DFT results

1. MnI(H2O)5⁺ (aq), sextet state, octahedral geometry: B3LYP-D4/C-PCM with 12 explicit outer waters average manganese–iodine bond length 2.939 angstrom, average Mn–O_w bond distance 2.241 angstrom, hydrogen-bond number N_HB (donor: solute, acceptor: outer waters) 10, number of hydrogen bonds accepted from outer-sphere water molecules 6